First-principles data

With OFR2, we obtain for orthorhombic PbMg2S2Se [Cmc2_1] a hole mass (harmonic mean over directions) of 1.364 m_e.
With r2SCAN, we obtain for orthorhombic FrLiZnTeSe [C222_1] a hole mass (harmonic mean over directions) of 0.540 m_e.
Calculations on monoclinic FrRbCuAgTe2 [C2/m] with SCAN+rVV10 yield a hole mass (harmonic mean over directions) of 0.145 m_e.
Calculations on hexagonal Rb4Na2PAs [P-6m2] with PBEsol (remark: doubtful: the gap is so narrow that the bands may be inverted) yield a hole mass (harmonic mean over directions) of 0.850 m_e.
With SCAN+rVV10, we obtain for rhombohedral GaAl6As5Sb2 [R3m] a hole mass (harmonic mean over directions) of 0.237 m_e.
With MS2, we obtain for tetragonal gallium aluminum nitride GaAl2N3 [I-4m2] ((001) biaxial strain, ε = -3%) (remark: doubtful) a hole mass (harmonic mean over directions) of 0.569 m_e.
With rVV10, we obtain for BiGaSb2S6 [R3m] a hole mass (harmonic mean over directions) of 0.635 m_e.
Calculations on trigonal hafnium vanadium iodide HfVI6 [P-31m] with r2SCAN (remark: not the ground state) yield a hole mass (harmonic mean over directions) of 1.633 m_e and a largest spin moment on one atom of 2.670 μB.
Calculations on Li2ZnBr4 [I-4] with LDA yield a hole mass (harmonic mean over directions) of 0.810 m_e.
With PBEsol, we obtain for monoclinic Li2SrSnTeSe3 [Cm] a hole mass (harmonic mean over directions) of 0.570 m_e, a shear modulus (Hill average) of 14.91 GPa, a Young's modulus (Hill average) of 38.48 GPa, a highest zone-centre vibration of the computed cell of 345.7 cm⁻¹, an energy of mixing from Li2SrSnSe4 and Li2SrSnTe4 in the I-42m structure of 8.749 meV/atom and a Poisson's ratio (Hill average) of 0.290.
With r²SCAN+rVV10, we obtain for monoclinic Bi2SbAsSe2Te4 [Pm] (remark: doubtful) a hole mass (harmonic mean over directions) of 0.239 m_e.
Calculations on trigonal cesium thallium zirconium fluoride CsTlZrF6 [P312] with r2SCAN (remark: doubtful) yield a hole mass (harmonic mean over directions) of 6.042 m_e.
With PBEsol+D3(BJ), we obtain for trigonal Al4P3As [P3m1] a hole mass (harmonic mean over directions) of 0.373 m_e, a shear modulus (Hill average) of 42.03 GPa, a Young's modulus (Hill average) of 108.7 GPa, an elastic constant C11 of 150.3 GPa and an elastic constant C12 of 63.46 GPa.
Calculations on trigonal magnesium beryllium fluoride MgBe2F6 [P-31m] with LDA (remark: doubtful) yield a hole mass (harmonic mean over directions) of 6.275 m_e.
With r²SCAN+D4, we obtain for rhombohedral Zn7S4Se3 [R3m] a hole mass (harmonic mean over directions) of 0.438 m_e.
With PBEsol, we obtain for Mg3Zn5S7Se [P3m1] a hole mass (harmonic mean over directions) of 0.441 m_e, a shear modulus (Hill average) of 25.31 GPa, a Young's modulus (Hill average) of 67.50 GPa, an elastic constant C11 of 104.9 GPa and an elastic constant C12 of 53.02 GPa.